DFT results

HISS+SOC predicts that Pt₂Ag (100) (P2₁/m) (film thickness 8.1 Å) has a work function Φ of 4.69 eV. HSE06 predicts that LaScLu₂S₆ (Pmn2₁) (remark: doubtful: it includes the strain energy of another functional's geometry) has a LaLuS₃–ScLuS₃ mixing energy (Pnma endmembers as reference) of 5.459 meV/atom. r2SCAN gives C_N (next to 1 Nb, 3 Ta and 2 V) in Ta₂NbVN₄ (Pmm2) (1 out of 16) an energy of substitution of 1.86 eV. r²SCAN+rVV10 predicts that Ge_Ga (next to 1 In, 2 S and 1 Se) in a sheet of In₃Ga₃SSe₅ (1 out of 9) (remark: doubtful: it includes the strain energy of another functional's geometry) has an energy of substitution of 1.74 eV. PBEsol predicts that the (001) surface of Ir6CoGa5 (Immm) (6.4 Å film) (remark: doubtful) has a density of states within about 0.2 eV of the Fermi energy of 0.986 states/eV per atom and a highest spin moment of any atom of 0.193 μ_B. PBEsol gives Clᵢ (q = 0) in CsMnBiCl₆ (P312) (27-atom supercell, referenced to the pure elements) an E_form of -0.50 eV. r2SCAN gives Nb_Ta (q = 0) in Ta₂NbWS₈ (P-6m2) (36-atom supercell, referenced to the pure elements) (remark: doubtful: it includes the strain energy of another functional's geometry) an E_form of -0.02 eV. r²SCANh predicts that HfTiSe₄ (Imma) has a calculated largest energy gap near the Fermi level of 0.280 eV and a calculated E_LUMO − E_HOMO of 0.280 eV.